At the r2SCAN level, GaAs (F-43m) at 6.25% C occupancy of the Ga site (1.4×10²¹ C atoms per cm³) (periodic array of neutral dopants, at the undoped r2SCAN lattice) (remark: not checked against measurements) shows a calculated change in the band gap from the dopants' lattice strain alone of 0.201 eV.

According to r2SCAN, As-site-doped GaAs (F-43m) with 3.4×10²⁰ C atoms per cm³ (1.56% of that sublattice) (periodic array of neutral dopants, at the undoped r2SCAN lattice) (remark: not checked against measurements) has a calculated change in the band gap from the dopants' lattice strain alone of 0.075 eV.

At the r2SCAN level, Fd-3m Ge_(1−x)Al_x with x = 1.56% (6.8×10²⁰ substitutional Al atoms per cm³) (periodic array of neutral dopants, at the undoped r2SCAN lattice) (remark: not checked against measurements) shows a calculated change in the band gap from the dopants' lattice strain alone of -0.005 eV.

At the r2SCAN level, Fd-3m Ge_(1−x)Sn_x with x = 1.85% (8.1×10²⁰ substitutional Sn atoms per cm³) (periodic array of neutral dopants, at the undoped r2SCAN lattice) (remark: not checked against measurements) shows a calculated change in the band gap from the dopants' lattice strain alone of -0.031 eV.

At the r2SCAN level, Fd-3m Ge_(1−x)Sb_x with x = 1.85% (8.1×10²⁰ substitutional Sb atoms per cm³) (periodic array of neutral dopants, at the undoped r2SCAN lattice) (remark: not checked against measurements; rough, as the carriers share unlike valleys) shows a calculated change in the band gap from the dopants' lattice strain alone of -0.049 eV.

At the r2SCAN level, GaAs (F-43m) at 6.25% Si occupancy of the As site (1.4×10²¹ Si atoms per cm³) (periodic array of neutral dopants, at the undoped r2SCAN lattice) (remark: not checked against measurements) shows a calculated change in the band gap from the dopants' lattice strain alone of 0.017 eV.